Calculated properties

TlInF4 in Cmcm / HSE06 hybrid DFT / calculated band gap 4.51 eV